Ca2ZrNbO6 (No. 14) | r2SCAN+rVV10 | density: 4.79 g/cm³ | energy above competing phases: 54 meV/atom | cohesive energy: 6.79 eV/atom | states at Fermi level: 0.09 per eV per atom
MnSb2S4 (No. 166) | r2SCAN+rVV10 | density: 4.53 g/cm³ | energy above competing phases: 67 meV/atom | cohesive energy: 3.53 eV/atom [measured: MnSb2S4 (Pnma): density 4.512 g/cm³ (single crystal, 295 K, X-ray density, single-crystal X-ray diffraction)]
PaAuSn (No. 194) | GGA-PBEsol | density: 13.92 g/cm³ | energy above competing phases: 71 meV/atom | states at Fermi level: 1.66 per eV per atom
Zn3P2 (zinc phosphide) (No. 206) | r²SCAN | density: 4.69 g/cm³ | energy above competing phases: 26 meV/atom [measured: Zn3P2 (tetragonal, P42/nmc): density 4.54 g/cm³ (calculated from unit cell)]